First-principles data

According to DFT (PBEsol), cesium sodium chromium fluoride (Cs2NaCrF6) (No. 225) has a Hill-averaged Poisson ratio of 0.289, a longitudinal sound speed in the polycrystalline material of 3.817 km s⁻¹, a transverse sound velocity vt of the polycrystalline aggregate of 2.080 km s⁻¹ and a Debye temperature from elastic wave velocities of 273.3 K.